## Cs2LiScAs2 (space group Ibam)
HSE results
computed bandgap energy: 1.73 eV

## Cs2LaGdO4 (space group P-3m1)
HSE results
computed bandgap energy: 4.25 eV

## Pd2SnS3 (space group P-3m1)
r²SCAN results
computed bandgap energy: 0.00 eV

## GdCu2InO4 (space group P-3m1)
r²SCAN results
computed bandgap energy: 0.86 eV

## Tl2TeS8 (space group P-1)
HSE results
computed bandgap energy: 1.92 eV

## HfH2Te (space group R3m)
HSE results
computed bandgap energy: 0.81 eV

## CeAm3As4 (space group Cmmm)
HSE results
computed bandgap energy: 0.00 eV

## CaBiO3 (space group P21/c)
GW (G0W0@r2SCAN) results
computed bandgap energy: 1.79 eV